Calculations on Fe_6 on clean β-Si<sub>3</sub>N<sub>4</sub>(0001) (before reaction with the surface) with HSE06+D3(BJ)//r2SCAN+rVV10 (remark: the same calculation in r2SCAN+rVV10 missed its lab check; the program warned about an electronic state; its magnetic state differs between methods; the surface is metastable, as it has a lower form; the flat form isn't level) yield a flat-lying to heaped or upright conversion energy of 1.82 eV. With r2SCAN meta-GGA, we obtain for B<sub>i</sub> in Zr (zirconium) (space group P6<sub>3</sub>/mmc, hexagonal) (energetically favored site, boron surrounded by 6 Zr, supplied by B<sub>2</sub>H<sub>6</sub> decomposition giving off H<sub>2</sub>) (remark: this method missed its lab check on heats of solution) an energy of solution ΔE<sub>sol</sub> (ZPE not included) of -0.51 eV and a heat of solution with zero-point correction of -0.85 eV. Calculations on an In atom (with a share of the trapped electrons; neighbours O at 2.16, 2.24, 2.25 and 2.54 Å; nearest metal In at 2.90 Å; 1.76 Å from the defect) at an O vacancy holding one H (charge -1; as H on metal; the missing O was bonded to 2 In and 1 Zn; nearest metals In at 1.8 Å, In at 1.9 Å, Zn at 2.2 Å, Ga at 2.8 Å and Ga at 3.0 Å) in amorphous-phase InGaZnO<sub>4</sub> with LAK on r2SCAN geometries (remark: such values missed their lab check, which had only other elements; a learned potential made the glass; the structure isn't a minimum in HSE06; it may ionize in a larger cell; metals trap two of the electrons, and in HSE06 such forms are almost never as stable as charge +1) yield a ¹¹⁵In NQCC (C_Q) of 208 MHz and an EFG asymmetry parameter η of 0.52. With rev-vdW-DF2, we obtain for the reaction 1/2 [Al(N(CH3)2)3]2(g) + Ni(CH2CHCH2)2(g) → NiAl(s) + 3 CH3NCH2(g) + 2 C2H2(g) + 3/2 H2(g) + 2 CH3(g) (remark: this method missed its lab check, putting depositions too far uphill) a reaction energy (electronic) of 10.59 eV, a Gibbs reaction energy at 200 °C, all gases at 1 bar each of 4.33 eV, a Gibbs reaction energy at 300 °C, all gases at 1 bar each of 3.22 eV and a Gibbs reaction energy at 400 °C, all gases at 1 bar each of 2.10 eV.